Calculations on a substitutional osmium impurity at the gallium site in monoclinic ZnGaInO$_4$ (space group P2/m) (ordered cation arrangement, net magnetization 1 μB (q = +2), 0 μB (q = +1)) with DD-r2SCAN (remark: the spin is unsure; from an extrapolated curve; such barriers missed their lab check, and real ones can be far lower) yield a classical capture barrier from the configuration-coordinate curves (hole capture at charge +1) of 0.66 eV.